First-principles data

r2SCAN meta-GGA gives ScRu2 (P6_3/mmc) an a-axis length of 5.100 Å, a lattice constant c of 8.630 Å, a density ρ of 8.444 g/cm3, an average nearest-neighbor distance ⟨d_NN⟩ of 2.673 Å, a shortest Ru nearest-neighbour distance of 2.469 Å and a longest Ru bond length in the first coordination shell of 2.639 Å. Experimentally, it has a = 5.195, c = 8.525 Å (MgZn2 type (C14)).
PET-MAD-S 1.6 (machine-learned potential) predicts that ZrMoCN (P3m1) (+1.5% axial strain in the [0001] direction) has a mean atomic volume of 11.8 A^3/atom.
MACE-MPA-0 (machine-learned potential) gives HfSn2SiO8 (Pm) an enthalpy of formation of -2.43 eV per atom.
r2SCAN meta-GGA gives TaWC2 (P3m1) (-1.2% axial strain in the [1-100] direction) a calculated band gap of 0.00 eV.